Formula & Symmetry & System & Method & Remark & Mask's difference in best focus between two pitches [nm] & Thickness for an optical density of 3 at 193 nm [nm] & Contrast of the mask's dense lines [%] & Film's refractive index n at 193 nm & Film's extinction coefficient k at 193 nm \\
\hline
rhombohedral YAl$_3$Ge$_3$ & R$\bar{3}$, rhombohedral & gap: HSE06 & an index that was given by hand & with an index that was given by hand & 7.1 & 44 & 93.5 & 1.80 & 2.40 \\